formula	system	functional	remark	core-level W 4f7/2 binding energy (from the Fermi level, calibrated to one measured line) [eV]	core-level W 4f7/2 binding-energy shift (relative to the substrate's own line) [eV]	initial-state part of the W 4f7/2 shift (relative to the substrate's own line) [eV]	final-state (screening) part of the W 4f7/2 shift (relative to the substrate's own line) [eV]
pristine tungsten (110) substrate	surface W atom (bonded to 10 W, and to Cl of the adsorbate; level with the adsorbate-free surface's top heavy atom; one of 2 alike) beside reacted ClF3 (split into Cl (on W) and 3 × F (on W)), θ = 0.88 nm⁻²	r2SCAN ΔSCF on r2SCAN+rVV10 geometries	its lab check passed, but had no case like this; other products may be lower	31.20	-0.19	0.00	-0.19